Simulation summary

At the HSE06 level, ScOBr (Pmmn, #59) shows a calculated least direct gap of 4.89 eV. At the r2SCAN+U level, Mo2O3(PO4)2 (Fmm2, #42) shows a calculated least direct gap of 2.07 eV and a calculated band gap with spin-orbit coupling of 2.03 eV. At the HSE06 level, BiScO4 (I-4m2, #119) shows a calculated least direct gap of 3.16 eV, a density of 6.07 g/cm³ and an energy above competing phases of 87 meV/atom. At the HSE06 level, Li2BaSiSe4 (I-42m) shows a calculated least direct gap of 2.81 eV. As measured, Li2BaSiSe4 (I-42m) has a band gap of 2.47 eV (tetragonal). At the r2SCAN level, SrCaGeTa4Si7O28 (P1, #1) shows a calculated least direct gap of 4.52 eV. According to HSE06, LiBiTe2 (Fdd2) has a calculated least direct gap of 1.05 eV. At the vdW-DF3-opt2 level, CsCaInS3 (C2/c) shows a calculated least direct gap of 2.08 eV. At the r2SCAN level, ScAuSi (F-43m, #216) shows a calculated least direct gap of 0.95 eV. At the HSE06 level, AlTaO4 (Pbcn) shows a calculated least direct gap of 5.03 eV and a calculated band gap with spin-orbit coupling of 4.98 eV. At the HSE06 level, SmLu3Al2O9 (P21/c, #14) (remark: 4f levels left out) shows a calculated least direct gap of 5.86 eV. At the r2SCAN+U level, Cs4FeRuO6 (P-1, #2) shows a calculated least direct gap of 0.72 eV and a calculated band gap with spin-orbit coupling of 0.72 eV. According to HSE06, (PH4)Cl·3HF (P1, #1) has a calculated least direct gap of 6.99 eV. According to HSE06, Zn3SnGeTe5 (R3m, #160) has a calculated least direct gap of 1.13 eV and a calculated band gap with spin-orbit coupling of 0.95 eV. At the HSE06 level, RaLa4Si3O13 (P63, #173) shows a calculated least direct gap of 6.44 eV. According to HSE06, BaWO3F2 (Pmn21, #31) has a calculated least direct gap of 5.53 eV, a calculated band gap with spin-orbit coupling of 5.40 eV, a density of 5.71 g/cm³ and an energy above competing phases of 16 meV/atom. According to HSE06+D3, Mg2TeBr2 (R3m, #160) has a calculated least direct gap of 2.80 eV, a density of 4.37 g/cm³ and an energy above competing phases of 47 meV/atom.